Calculated properties

tetragonal AgHfPd2 [P4/mmm, tetragonal] / HSEsol / theoretical energy band gap: 0.00 eV
BaSrBi2S5 [Cm] / r2SCAN / static dielectric constant ε_0: 52.1
tetragonal LaRh2B2C [I4/mmm, tetragonal] / r2SCAN / density of electronic states g(E) within roughly 0.2 eV on either side of the Fermi level: 0.337 states/eV per atom
cubic ScCu4Zn [F-43m, cubic] / PBEsol / lowest optical-branch frequency at the BZ center (negative for an imaginary mode): 95.47 cm-1
rhombohedral AuSiAs [R3m, rhombohedral] / RPA@r2SCAN / E_f: -0.04 eV/atom
trigonal Ga4Te3Se [P3m1, trigonal], +1.5% shear strain between [0001] and [11-20] / r2SCAN+D3(BJ) (remark: without LO-TO splitting) / highest Γ-point phonon frequency: 294 cm-1
monoclinic Sc2Se3 [P2_1/m, monoclinic] / PBEsol (remark: doubtful) / static dielectric constant ε_0: 19.9
rhombohedral Na2PbGeCl6 [R3, rhombohedral] / r2SCAN+rVV10 / mean atomic volume: 27.1 A^3/atom